DFT results

## monoclinic Hf₃ZrS₄Se₄ [P2/m]
DD-r2SCANH results
calculated largest gap near E_F: 1.366 eV
calculated energy gap between occupied and unoccupied states: 1.366 eV

## monoclinic Nb₃CoRh₂ [C2/m]
DFT (r2SCAN) results
electronic density of states near the Fermi level (within about 0.4 eV): 0.956 states/eV per atom
ΔE_mix vs. P2/m NbRh and P2/m NbCo: 22.67 meV/atom

## trigonal Cs₂Br₂ClF₃ [P3m1]
SevenNet-l3i5+D3(BJ) (machine-learned potential) results
remark: doubtful: it relaxed to a cell whose proportions differ from the given one's by over 8%
bulk modulus: 10 GPa

## tetragonal WPd₅Cu₄ [P4/mmm]
DFT-PBEsol results
electronic density of states near the Fermi level (within about 0.4 eV): 0.772 states/eV per atom

## orthorhombic SrRh₂SiGe [Cmme], substitutional antimony on the silicon site, 1 out of 6
r2SCAN+SOC results
remark: doubtful: it includes the strain energy of another functional's geometry
energy of substitution: 0.60 eV

## alpha-PbO2-type SnO2 [Pbcn], W substituting for Sn, 1 in 8
DFT (r2SCAN) results
lattice parameter a: 4.717 angstrom
length of lattice vector b: 5.734 angstrom
length of lattice vector c: 5.268 angstrom
average distance from the dopant site to its 6 nearest neighbors: 2.029 angstrom
lattice volume change on a per-atom basis: 0.083 %

## orthorhombic FeAl₆ [Cmcm], substitutional nickel on the aluminum site (site 3 of 3), 1 out of 24
DFT (r2SCAN) results
energy of substitution: -0.19 eV

## Dy3PdIn5 [P-62m]
DFT (r2SCAN) results
calculated bandgap: 0.00 eV

## Sc2OS2 [P4/nmm]
r2SCAN+D3(BJ) results
lattice parameter a: 3.621 angstrom
length of lattice vector c: 13.02 angstrom
crystallographic density D_x: 3.308 g/cm^3
mean nearest-neighbor separation: 2.290 angstrom
average distance between Sc and its 4 nearest neighbours: 2.309 angstrom

## tetragonal RhNi₃Al₄(110) surface [P4/mmm], film thickness 10.2 Å
DFT-PBEsol results
electronic density of states near the Fermi level (within about 0.2 eV): 0.510 states/eV per atom

## HfZrSn2S8, (100) film, about 12 Å thick, with Te for the outermost S
HISS results
calculated bandgap: 0.89 eV

## tetragonal MgSc₃Ru₂(110) surface [P4/mmm], film thickness 9.1 Å
vdW-DF2 results
remark: doubtful: it includes the strain energy of another functional's geometry
surface energy σ: 1.44 J/m²

## monoclinic Pd₆AuSb₂ [C2/m]
DFT (r2SCAN) results
E_f: -0.32 eV atom⁻¹

## monoclinic Ga₃Al₂N₂P₃ [Cm]
DFT (r2SCAN) results
average volume per atom: 16.0 Å3/atom

## tetragonal Nb₄Mo₃Cr [P4/mmm]
MACE-MPA-0 (machine-learned potential) results
average volume per atom: 16.5 Å3/atom

## tetragonal Ti₄RuCoCu₂(110) surface [P4mm], film thickness 6.5 Å
DFT-PBEsol results
work function Φ: 4.43 eV